a freestanding (100)-oriented HfO2 thin film 6 cation layers thick, cut from the ferroelectric orthorhombic Pca2_1 phase (polar axis: c, supercell: 1×2 (51 Å²), surfaces: bare, defects per supercell: 2 Dy_Hf + 1 V_O, dopant position: second cation layer) was studied in PBEsol on r²SCAN+rVV10 geometries (remark: not checked against measurements), where its Dy solution energy with bixbyite Dy2O3 as the Dy source and monoclinic HfO2 as the sink equals 0.375 eV per Dy and its Δ(E_vac,near − E_vac,far) on doping (faces near to and far from the dopants) equals -0.07 eV.
Within r²SCAN+rVV10, an M-phase (P21/c) ZrO2 (-111) film with 6 layers of metal ions and vacuum on both sides (unpassivated, 44 Å² cell containing 2 Dy_Zr and 1 oxygen vacancy, dopants in the second cation layer from the surface) (remark: not checked against measurements; includes a move of the O vacancy to the surface) is found to have a Dy solution energy with bixbyite Dy2O3 as the Dy source and monoclinic ZrO2 as the sink of 0.130 eV per Dy and a Δ(E_vac,near − E_vac,far) on doping (faces near to and far from the dopants) of -0.40 eV.